First-principles data

Calculations on SnGeTe3 in P-31m, no. 162 with optB86b-vdW yield a formation energy per atom of -0.15 eV/atom. With RPA@r²SCAN, we obtain for D019 Ni3Sn a formation energy per atom of -0.20 eV/atom. In the lab, it shows a formation enthalpy of -93.8 kJ/mol (LT, 298 K). With optB86b-vdW, we obtain for BaSrZnO2Br2 in Cm (remark: doubtful: it includes the strain energy of another functional's geometry) a formation energy per atom of -2.41 eV/atom. Calculations on Ag5Pd in R32 with HSE06 hybrid DFT yield a formation energy per atom of -0.06 eV/atom. With HSE06 hybrid DFT, we obtain for Cu2SiS3 in Imm2, no. 44 a formation energy per atom of -0.57 eV/atom. With r2SCAN meta-GGA, we obtain for Co2NbSi2 in I4/mmm, no. 139 a formation energy per atom of -0.50 eV/atom. Calculations on Ta4Si2CN in P-3m1 with DFT-LDA yield a formation energy per atom of -0.71 eV/atom. With PET-MAD-S 1.6 (machine-learned potential), we obtain for K3RbMg4Bi4 in I4mm, no. 107 a formation energy per atom of -0.63 eV/atom. Calculations on BaMg2Sb2 in P-3m1 with PET-OMat-S+D3(BJ) (machine-learned potential) yield a formation energy per atom of -0.74 eV/atom. With DFT-LDA, we obtain for Sr2Ca2Mg2SbAsP2 in Cm, no. 8 a formation energy per atom of -1.09 eV/atom. Calculations on ordered Hf0.5Ti0.5S2 in Pmn21, no. 31 with HSE06 hybrid DFT (remark: doubtful: it includes the strain energy of another functional's geometry) yield a formation energy per atom of -1.44 eV/atom. With DFT-LDA, we obtain for Zr2ZnSi2 in C2/c, no. 15 (remark: doubtful: it includes the strain energy of another functional's geometry) a formation energy per atom of -0.80 eV/atom. With HSE06 hybrid DFT, we obtain for Al5Ga in Cmmm, no. 65 (remark: doubtful: it includes the strain energy of another functional's geometry) a formation energy per atom of 0.02 eV/atom. Calculations on Ag4CdN2 in R-3m, no. 166 with HSE06 hybrid DFT (remark: doubtful: it includes the strain energy of another functional's geometry) yield a formation energy per atom of 0.99 eV/atom. With r2SCAN meta-GGA, we obtain for ZrPtPdIn in F-43m a formation energy per atom of -0.87 eV/atom. Calculations on B5N3AsP in Amm2, no. 38 with r2SCAN meta-GGA yield a formation energy per atom of -0.44 eV/atom. With LAK, we obtain for Nb2GaC in R3m (remark: doubtful: it includes the strain energy of another functional's geometry) a formation energy per atom of -0.60 eV/atom. Calculations on KLiCu2Br4 in I222, no. 23 with MS2 (remark: doubtful: it includes the strain energy of another functional's geometry) yield a formation energy per atom of -0.99 eV/atom. Calculations on WCo5 in P-62m with PET-OMat-S (machine-learned potential) yield a formation energy per atom of 0.02 eV/atom. With DFT-LDA, we obtain for TaTiMo10 in C2/m (remark: doubtful: it includes the strain energy of another functional's geometry) a formation energy per atom of -0.10 eV/atom. With DFT (PBEsol), we obtain for NbWTa2Si4 in Pmm2 (remark: doubtful: it relaxed to a cell whose proportions differ from the given one's by over 8%) a formation energy per atom of -0.30 eV/atom. With DFT (PBEsol), we obtain for Cr2Ir in Fd-3m a formation energy per atom of -0.11 eV/atom. Calculations on CuInSnTe3Se in P1, no. 1 with WC yield a formation energy per atom of -0.17 eV/atom. Calculations on Sc3Ru2Al in P4/mmm, no. 123 with HSE06 hybrid DFT yield a formation energy per atom of -0.74 eV/atom.